CrRhAl₂ in Fm3̄m, no. 225; r2SCAN; colour CIELAB (L*) 70; colour CIELAB (a*) -1; colour CIELAB (b*) 0.00; colour CIELAB (C*) 1